## Ni2AgS4 [P2/m], at 6 GPa
DFT (r2SCAN) results
density of states within about 0.4 eV of the Fermi level: 0.351 states/eV per atom

## Mn2B [#70], +1.2% shear, axes [001] and [100]
DFT-PBEsol results
density of states within about 0.4 eV of the Fermi level: 0.973 states/eV per atom
energy relative to the unstrained cell: 0.669 meV/atom
shear stress: 2.096 GPa